First-principles data

[transition-state theory on r2SCAN+rVV10] methylated amorphous SiO2 (a model of SiOCH), with 2.8 Si-CH3 and 1.4 OH per nm², reaction O-[C4H12NSi]* + Ru(EtCp)(dmpd) → O-Ru(EtCp)* + [C4H12NSi]dmpd (Ru(EtCp)(dmpd) = (2,4-dimethylpentadienyl)(ethylcyclopentadienyl)ruthenium) at a full inhibitor layer of bis(dimethylamino)dimethylsilane (bound by SiMe2(NMe2)2 + H* → SiC4H12N* + C2H7N; 0.7 per nm²), 1.45 nm² cell, gas at 10 Pa (remark: not checked against measurements; a higher saddle may lie on the way; one patch of a glass that a learned potential made; the slab may have a lower form; with estimated vibrations): log10 of the net rate per site in s⁻¹, ignoring competing reactions (150 °C) = -32.6, log10 of the net rate per site in s⁻¹, ignoring competing reactions (250 °C) = -26.6, log10 of the net rate per site in s⁻¹, ignoring competing reactions (350 °C) = -22.6
[transition-state theory on ωB97M-V//r2SCAN+rVV10] β-Si₃N₄(0001) with 6.0 × 10¹⁴ cm⁻² OH and 6.0 × 10¹⁴ cm⁻² NH, reaction O-H* + Ru(EtCp)2 → O-Ru(EtCp)* + EtCpH (Ru(EtCp)2 = bis(ethylcyclopentadienyl)ruthenium), 1.50 nm² cell, gas at 10 Pa (remark: r2SCAN+rVV10 missed its lab check on sticking probabilities; the slab has a lower form): log10 of the net rate per site in s⁻¹, ignoring competing reactions (150 °C) = -19.5, log10 of the net rate per site in s⁻¹, ignoring competing reactions (250 °C) = -14.8, log10 of the net rate per site in s⁻¹, ignoring competing reactions (350 °C) = -11.6, log10 of the net rate per site in s⁻¹, ignoring competing reactions (450 °C) = -9.6
[transition-state theory on optB88-vdW//r2SCAN+rVV10] clean (110) surface of tungsten, reaction Hf(MeCp)2Me(OMe) → C14H19HfO* + H* (by C-H scission; Hf(MeCp)2Me(OMe) = methoxo(methyl)bis(methylcyclopentadienyl)hafnium), 1.13 nm² cell, gas at 10 Pa (remark: r2SCAN+rVV10 missed its lab check on sticking probabilities; crowded by its periodic images; the adsorbed molecule has a nearly broken bond; with estimated vibrations): log10 of the net rate per site in s⁻¹, ignoring competing reactions (150 °C) = 4.1, log10 of the net rate per site in s⁻¹, ignoring competing reactions (250 °C) = 4.1, log10 of the net rate per site in s⁻¹, ignoring competing reactions (350 °C) = 4.0, log10 of the net rate per site in s⁻¹, ignoring competing reactions (450 °C) = 4.0
[transition-state theory on rev-vdW-DF2//r2SCAN+rVV10] amorphous HfO2 with 6.7 OH per nm², reaction AcOH → OAc* + H* (by O-H scission; AcOH = acetic acid), 1.19 nm² cell, gas at 10 Pa (remark: this method missed its lab check on sticking probabilities; no saddle was found; one patch of a glass that a learned potential made; other bonds change too; the product can fall back, so it assumes a further step that takes 1 s): log10 of the net rate per site in s⁻¹, ignoring competing reactions (150 °C) = 1.5, log10 of the net rate per site in s⁻¹, ignoring competing reactions (250 °C) = -1.3, log10 of the net rate per site in s⁻¹, ignoring competing reactions (350 °C) = -3.3, log10 of the net rate per site in s⁻¹, ignoring competing reactions (450 °C) = -4.6
[transition-state theory on optB88-vdW//r2SCAN+rVV10] clean (0001) surface of ruthenium, reaction AlMe2(OiPr) → AlMe(OiPr)* + Me* (AlMe2(OiPr) = isopropoxodimethylaluminium) at a full inhibitor layer of acetylacetone (enol) (bound by Hacac → C5H7O2* + ½ H2; 2.5 per nm²), 1.57 nm² cell, gas at 10 Pa (remark: not checked against measurements; the inhibitors move aside, over an unknown barrier; the product can fall back, so it assumes a further step that takes 1 s; with estimated vibrations): log10 of the net rate per site in s⁻¹, ignoring competing reactions (150 °C) = -6.0, log10 of the net rate per site in s⁻¹, ignoring competing reactions (250 °C) = -5.9, log10 of the net rate per site in s⁻¹, ignoring competing reactions (350 °C) = -7.4
[transition-state theory on HSE06-D3(BJ)//r2SCAN+rVV10] amorphous Al₂O₃ with no terminating surface groups, reaction Hf(NMe2)4 → Hf(NMe2)3* + NMe2* (Hf(NMe2)4 = tetrakis(dimethylamido)hafnium) at a full inhibitor layer of (dimethylamino)trimethylsilane (bound by SiMe3(NMe2) → SiC4H12N* + CH3*; 0.9 per nm²), 1.11 nm² cell, gas at 10 Pa (remark: not checked against measurements; an unconfirmed saddle; one patch of a glass that a learned potential made; the product can fall back, so it assumes a further step that takes 1 s; with estimated vibrations): log10 of the net rate per site in s⁻¹, ignoring competing reactions (150 °C) = -11.4, log10 of the net rate per site in s⁻¹, ignoring competing reactions (250 °C) = -12.9, log10 of the net rate per site in s⁻¹, ignoring competing reactions (350 °C) = -14.0
[transition-state theory on rev-vdW-DF2//r2SCAN+rVV10] clean (100) surface of TiN, reaction Ru(tmm)(CO)3 → Ru(tmm)(CO)2* + CO* (Ru(tmm)(CO)3 = tricarbonyl(trimethylenemethane)ruthenium) at a full inhibitor layer of pyridine (bound by pyridine → C5H4N* + ½ H2; 4.5 per nm²), 1.78 nm² cell, gas at 10 Pa (remark: not checked against measurements; a by-product's leaving isn't counted; an unconfirmed saddle; its electronic state is in doubt; the product can fall back, so it assumes a further step that takes 1 s; the top may be a constrained point on the way into the layer; with estimated vibrations): log10 of the net rate per site in s⁻¹, ignoring competing reactions (150 °C) = -26.7, log10 of the net rate per site in s⁻¹, ignoring competing reactions (250 °C) = -24.2, log10 of the net rate per site in s⁻¹, ignoring competing reactions (350 °C) = -22.5